Crystal  Space group  System  Method  Result
Ta₃Te  P2₁/m, No. 11  (001)-oriented surface  DFT (r2SCAN)  work function φ 4.52 eV
Fe4CoB3  I4/mcm  double counting: fixed, bands: r2scan, kelvin: 600  r2SCAN+DMFT at 600 K with a fixed double counting, paramagnetic  paramagnetic DMFT band gap 0.0 eV